Computed values

We ran rVV10 on Y4Te3 (yttrium telluride) (space group R-3m, no. 166) and found that its cell volume per atom is 31.2 Å³ per atom.

We ran PET-MAD-S 1.6 (machine-learned potential) on Mg3F2Br4 (space group I4/mmm, no. 139) and found that its cell volume per atom is 25.4 Å³ per atom.